pristine W(110), reaction HfI4 → HfI3* + I* at a full inhibitor layer of aniline (bound by aniline → C6H6N* + ½ H2; 2.7 per nm²), less one molecule per cell,, 1.48 nm² cell, gas at 10 Pa / transition-state theory on rev-vdW-DF2//r²SCAN+rVV10 (remark: not checked against measurements; other bonds change too; with estimated vibrations) / log10 of the rate constant of the reverse reaction in s⁻¹ at 250 °C: -0.8
bare (100) face of TiN, reaction C8H17S* + H2 → OctSH + H* at a full inhibitor layer of 1-octanethiol (bound by OctSH → C8H17S* + ½ H2; 5.6 per nm²), 1.78 nm² cell, gas at 10 Pa / transition-state theory on optB88-vdW//r²SCAN+rVV10 (remark: r2SCAN+rVV10 missed its lab check on layers' densities and losses; a higher saddle may lie on the way) / log10 of the rate constant of the reverse reaction in s⁻¹ at 250 °C: 12.3 / log10 of the reactive sticking probability at 250 °C: -20.2